1. NiCrV₄O₁₂ (P1, #1): r2SCAN+U computed bandgap energy 0.27 eV
2. C₉H₃Cl₃N₄O₅ (P2₁, #4): HSE computed bandgap energy 3.69 eV